We ran r2SCAN+rVV10 on R-3m Sb2Te3(0001) on top of P-3m1 ZrS2(0001) and found that its work of separation is 0.258 J/m², its shortest distance across is 3.53 Å and its interface dipole is -0.619 eV.
We ran r2SCAN+rVV10 on Fm-3m K2SnCl6(110) on top of P4mm BaTiO3(110) and found that its work of separation is 0.310 J/m², its shortest distance across is 2.61 Å and its interface dipole is -0.352 eV.
When Fm-3m YB12(100) on top of Ibam Ti6Ge5(010) is calculated with r2SCAN+rVV10, the work of separation is 3.31 J/m², the shortest distance across is 2.04 Å and the contact potential is 1.12 eV.
We ran r2SCAN+rVV10 on Fm-3m VN(100) on top of Fm-3m PbS(100) (remark: this method failed a lab check: work of separation) and found that its work of separation is 0.909 J/m².
We ran r2SCAN+rVV10 on I4/mmm WSi2(001) on top of C2/m In2Si2O7(010) (remark: this method failed a lab check: work of separation) and found that its work of separation is 2.50 J/m².
We ran r2SCAN+rVV10 on Fm-3m Co2FeGa(111) on top of R-3m Ge4As2Te7(0001) (remark: this method failed a lab check: work of separation) and found that its work of separation is 2.23 J/m².
We ran r2SCAN+rVV10 on F-43m ScNiBi(100) on top of Fm-3m ScN(100) and found that its work of separation is 1.22 J/m², its shortest distance across is 1.87 Å and its interface dipole is 0.405 eV.
We ran r2SCAN+rVV10 on I41/amd HfSiO4(100) on top of I4/mcm TlSe(110) and found that its work of separation is 0.381 J/m², its shortest distance across is 2.68 Å and its interface dipole is 0.292 eV.